| Crystal | Symmetry | Method | E_f [eV atom⁻¹] |
|---|---|---|---|
| NRuW | C2/m | r2SCAN+SOC | 0.1 |